Computed values

Task: estimate the r2SCAN-D4/SMD//B3LYP-D4 result for the Si-H bond of SiH3-H broken by aqueous HF2⁻ in the presence of NH4⁺ (3 additional explicit water molecules, 1 M preassociated etchant, associative pathway) (remark: this method missed its lab check).
Answer: Gibbs free energy barrier at 25 °C (largest rise from the reactants or any preceding minimum) 67.1 kJ mol⁻¹ and log10 of the Eyring rate constant per bond (s⁻¹) at 25 °C and 1 M preassociated etchant 1.0

Q: What does r2SCAN-D4/SMD//B3LYP-D4 give for aq. ClO⁻ oxidation of Ge(SiH3)3-SiH3 (Ge-Si bond, cluster model for SiGe) (with 3 extra explicit solvent waters and 1 molar etchant, an alternative (concerted oxidation) to the lowest-lying pathway found) (remark: this method missed its lab check; only the oxidant's O transfer was searched, and its Cl transfer may be much faster; ωB97M-V's barriers for Ge and SiGe are far above those from measured etch rates)?
A: The Gibbs free energy barrier at 25 °C (largest rise from the reactants or any preceding minimum) is 55.1 kJ mol⁻¹.

Q: What does r2SCAN-D4/SMD//B3LYP-D4 give for the rupture of the Si–N linkage of Si(NH2)2(OH)–NHSiH3 (a molecular model of silicon nitride) on reaction with the F⁻ ion in water (1 M etchant, 2 more waters treated explicitly, associative channel) (remark: this method missed its lab check; ωB97M-V's Si-N barriers are far below those from measured etch rates)?
A: The Gibbs free energy barrier at 25 °C (largest rise from the reactants or any preceding minimum) is 51.5 kJ mol⁻¹ and the log10 of the Eyring rate constant per bond (s⁻¹) at 25 °C and 1 M etchant is 3.8.

Q: What does ωB97M-V/C-PCM//B3LYP-D4 give for the HF2⁻/NH4⁺-driven aqueous cleavage of the Si-N bond in the SiO_xN_y model cluster Si(OSiH3)(NH2)2-NHSiH3 (3 additional explicit water molecules, 1 M preassociated etchant, associative pathway) (remark: this method missed its lab check; probably overstates the barrier, as another protonated group would leave first; another path, with a much lower barrier, may be taken instead; ωB97M-V's Si-N barriers are far below those from measured etch rates)?
A: The Gibbs free energy barrier at 25 °C (largest rise from the reactants or any preceding minimum) is 46.7 kJ mol⁻¹ and the log10 of the Eyring rate constant per bond (s⁻¹) at 25 °C and 1 M preassociated etchant is 4.6.

Task: estimate the LC-ωPBE-D3(BJ)/SMD//B3LYP-D4 result for the aqueous cleavage of the Si-C bond of SiF3-CH2Si(OH)3 (a cluster model of SiC or SiCO) by F⁻ (3 further explicit waters, etchant at 1 mol/L, an alternative to the lowest path found, associative path) (remark: this method missed its lab check; the vibrations don't confirm a saddle).
Answer: Gibbs free energy barrier at 25 °C (largest rise from the reactants or any preceding minimum) 124.9 kJ mol⁻¹

Q: What does ωB97M-V/SMD//B3LYP-D4 give for the aqueous cleavage of the Al-N bond of Al(OH)2(H2O)-NHAl(OH)2(H2O) (a cluster model of AlN) by water (helped by NH3) (3 further explicit waters, etchant at 1 mol/L, hydrolysis) (remark: this method missed its lab check; the metal has fewer neighbors than in many solids, so may react far more easily than its film; the metal may hold too few waters; ωB97M-V's barriers on metals are below measured ones; forms with a further bridge, which can be much lower, were left out)?
A: The Gibbs free energy barrier at 25 °C (largest rise from the reactants or any preceding minimum) is 47.0 kJ mol⁻¹ and the log10 of the Eyring rate constant per bond (s⁻¹) at 25 °C and 1 M etchant is 4.6.

Task: estimate the ωB97M-V/C-PCM//B3LYP-D4 result for acidic Mo–O hydrolysis (cluster: MoO2(OH)-OMoO2OH, model for: MoO3, etchant: aq. H3O⁺) (hydrolysis, 1 extra explicit water, 1 M etchant) (remark: this method missed its lab check; rough, as its top isn't a saddle; the metal has fewer neighbors than in many solids, so may react far more easily than its film; the metal may hold too few waters; with so few waters the barrier may be far off; ωB97M-V's barriers on metals are below measured ones; forms with a further bridge, which can be much lower, were left out).
Answer: Gibbs free energy barrier at 25 °C (largest rise from the reactants or any preceding minimum) 72.1 kJ mol⁻¹ and log10 of the Eyring rate constant per bond (s⁻¹) at 25 °C and 1 M etchant 0.2

Task: estimate the r2SCAN-D4/SMD//B3LYP-D4 result for aqueous cleavage of the Hf-O bond in Hf(OH)3-OAl(OH)2(H2O) (cluster model of doped or mixed HfO2) by HF2⁻ (3 additional explicit water molecules, 1 M etchant, pathway in which the metal first binds the incoming group) (remark: this method missed its lab check; the metal has fewer neighbors than in many solids, so may react far more easily than its film; the metal may hold too few waters; ωB97M-V's barriers on metals are below measured ones; forms with a further bridge, which can be much lower, were left out).
Answer: Gibbs free energy barrier at 25 °C (largest rise from the reactants or any preceding minimum) 38.8 kJ mol⁻¹ and log10 of the Eyring rate constant per bond (s⁻¹) at 25 °C and 1 M etchant 6.0

Q: What does r2SCAN-D4/SMD//B3LYP-D4 give for the aqueous cleavage of the Ge-O bond of GeH2(GeH3)-OH (a cluster model of germanium) by OH⁻ (1 M etchant, 3 more waters treated explicitly, associative channel) (remark: this method missed its lab check)?
A: The Gibbs free energy barrier at 25 °C (largest rise from the reactants or any preceding minimum) is 34.9 kJ mol⁻¹ and the log10 of the Eyring rate constant per bond (s⁻¹) at 25 °C and 1 M etchant is 6.7.

Task: estimate the PBE0-D3(BJ)/SMD//B3LYP-D4 result for the reaction of the OH⁻ anion with Si(OH)2F–OSiH3 (model compound for SiO2) that cleaves the Si–O linkage in water (1 M etchant, 6 more waters treated explicitly, associative channel) (remark: this method missed its lab check).
Answer: Gibbs free energy barrier at 25 °C (largest rise from the reactants or any preceding minimum) 59.1 kJ mol⁻¹ and log10 of the Eyring rate constant per bond (s⁻¹) at 25 °C and 1 M etchant 2.4

Q: What does r2SCAN-D4/SMD//B3LYP-D4 give for the aqueous oxidation of the Ge-Ge bond of GeH2(OH)-GeH3 (a cluster model of germanium) by H2O2 with HF (3 further explicit waters, etchant at 1 mol/L, its parts already together, multistep oxidation) (remark: this method missed its lab check; ωB97M-V's barriers for Ge and SiGe are far above those from measured etch rates)?
A: The Gibbs free energy barrier at 25 °C (largest rise from the reactants or any preceding minimum) is 74.1 kJ mol⁻¹ and the log10 of the Eyring rate constant per bond (s⁻¹) at 25 °C and 1 M preassociated etchant is -0.2.

Q: What does PBE0-D3(BJ)/SMD//B3LYP-D4 give for the aqueous cleavage of the W-O bond of WO2(OH)-OWO2OH (a cluster model of WO3) by acid hydrolysis with H3O⁺ (4 further explicit waters, etchant at 1 mol/L, hydrolysis) (remark: this method missed its lab check; the vibrations don't confirm a saddle; the metal has fewer neighbors than in many solids, so may react far more easily than its film; the metal may hold too few waters; ωB97M-V's barriers on metals are below measured ones; forms with a further bridge, which can be much lower, were left out)?
A: The Gibbs free energy barrier at 25 °C (largest rise from the reactants or any preceding minimum) is 38.0 kJ mol⁻¹ and the log10 of the Eyring rate constant per bond (s⁻¹) at 25 °C and 1 M etchant is 6.1.